Computed values

Task: estimate the HSE06+rVV10 on r²SCAN+rVV10 geometries result for one Sn atom on free-standing monolayer 1T-HfSe2 with one Se vacancy in the upper face (where it lands from above, in a periodic sheet of 47 atoms) (remark: the spin state depends on the k-mesh).
Answer: highest occupied molecular orbital (HOMO) energy with respect to the vacuum on the atom's side of the sheet -4.97 eV and bottom empty electronic level, measured from the vacuum level on the side where the atom sits -4.71 eV

Q: What does DFT (r2SCAN) give for an O atom (bonded to 2 In and 2 Ga at 1.86 to 2.52 Å) in a-InGaZnO (In:Ga:Zn = 3:1:2) (pristine structure from quench run 3) (remark: such values missed their lab check; a learned potential made the glass)?
A: The NQCC C_Q for ¹⁷O is 3.72 MHz and the quadrupole asymmetry parameter η is 0.82.

Q: What does DD-PBE0 on HSE06 geometries give for the complex formed by titanium on the silicon site and a silicon vacancy (Ti<sub>Si</sub>–V<sub>Si</sub>) in 4H-SiC (P6<sub>3</sub>mc, hexagonal) (4H polytype, charge -3, spin 1/2, on the hexagonal site of Si and the quasi-cubic site of Si, about C1 symmetry, nucleus: C with 3 Si at 1.80 to 1.82 Å, 3.37 Å from the atom with the most spin)?
A: The Voronoi spin population of the atom is 0.071 electrons.

Q: What does r²SCAN on r²SCAN+rVV10 geometries give for a C atom (bonded to H, 2 C and Mg; one of 6 alike) of intact adsorbed MgCp2 on amorphous Si3N4 with 4.3 NH2 and 4.3 NH per nm² (coverage 0.86 per nm²) (remark: one small patch, and a learned potential made the glass; the surface is metastable, as it has a lower form; partly dissociated, with a bond stretched by over 18%)?
A: The Bader atomic charge q(C) in the electronic ground state is -0.21 e, the C Bader charge (core-hole state, incl. hole charge) is -1.30 e, the Bader electrons gained by the adsorbate upon core-hole creation (overestimates the charge transfer) is 0.09 and the difference between the highest and lowest initial-state C 1s shifts of like atoms is 0.44 eV.

Task: estimate the HSE06+rVV10 on r²SCAN+rVV10 geometries result for one Ti atom on free-standing monolayer h-BN with a single B vacancy, at 2% biaxial tension (remark: not checked against measurements; leaving the opening costs more).
Answer: cross-layer diffusion barrier starting at the landing site 0.97 eV

Task: estimate the ωB97M-V without VV10//ωB97X-D3(BJ) result for gaseous Sn(OMe)4 (name: tetramethoxotin).
Answer: magnitude of the dipole moment 0.03 D

Task: estimate the r²SCAN+rVV10 result for the etch step (*Si)Si(OH)3 + H2O(g) + H2O(g) → *SiH + H2O(g) + Si(OH)4(g) (H2O breaking the last Si-Si back bond, with a second H2O as the proton's relay; once the site has reacted with 2 H2O) on (111) surface of silicon with every outermost atom terminated by a single hydrogen atom (1.15 nm² supercell) (remark: this method missed its lab check on barriers).
Answer: activation barrier (from an intermediate) 1.32 eV and saddle-point energy relative to the separated-reactant asymptote 0.12 eV

Q: What does DFT (PBEsol) give for an isolated Cu adatom on a pseudomorphic Ir monolayer on Rh(111) (remark: not checked against measurements; the added element's arrangement is assumed)?
A: The adatom migration barrier for hopping in the most favourable direction is 0.154 eV.

Task: estimate the scalar-relativistic r²SCAN result for an isolated pair of neutral Tc and W atoms (lowest electronic state found, spin-unrestricted).
Answer: spin-squared expectation value ⟨S²⟩ at 1.4 Å 0.76, spin-squared expectation value ⟨S²⟩ at 1.5 Å 0.76, spin-squared expectation value ⟨S²⟩ at 1.6 Å 0.78, spin-squared expectation value ⟨S²⟩ at 1.8 Å 0.81 and spin-squared expectation value ⟨S²⟩ at 2 Å 2.11

Q: What does transition-state theory with Eckart tunneling on PW6B95-D3(BJ)//ωB97X-D3(BJ) give for the gas-phase formation of SiF<sub>3</sub>NHNH<sub>2</sub> and HF from SiF<sub>4</sub> and N<sub>2</sub>H<sub>4</sub> by protonolysis (remark: the same calculation in ωB97M-V missed its lab check on rates)?
A: The log10 of the high-pressure-limit rate constant (cm³ molecule⁻¹ s⁻¹) at 100 °C is -28.3, the log10 of the high-pressure-limit rate constant (cm³ molecule⁻¹ s⁻¹) at 200 °C is -25.2, the log10 of the high-pressure-limit rate constant (cm³ molecule⁻¹ s⁻¹) at 300 °C is -23.1 and the log10 of the high-pressure-limit rate constant (cm³ molecule⁻¹ s⁻¹) at 400 °C is -21.6.

Task: estimate the r²SCAN+rVV10//rev-vdW-DF2 result for the dissociation of adsorbed CH<sub>3</sub>C(CH)C(CH<sub>2</sub>)CH<sub>3</sub> into adsorbed CH<sub>3</sub>C(C)C(CH<sub>2</sub>)CH<sub>3</sub> and adsorbed H on the Ru/Si-terminated (110) surface of CsCl-type RuSi (remark: not checked against measurements).
Answer: energy change of the surface reaction, each species adsorbed on its own 0.21 eV

Task: estimate the B2GP-PLYP-D3(BJ)//ωB97X-D3(BJ) result for the gas-phase ion-pair process e⁻ + CoCl<sub>2</sub>(OH) → CoCl<sub>2</sub>⁺ + OH⁻ + e⁻ (remark: not checked against measurements).
Answer: thermochemical onset at 0 K 10.64 eV